formula & symmetry & functional & mean distance from the Na site to its first shell of neighbours [Å] \\
\hline
Na5InO4 & P2/m & r²SCAN & 2.462 \\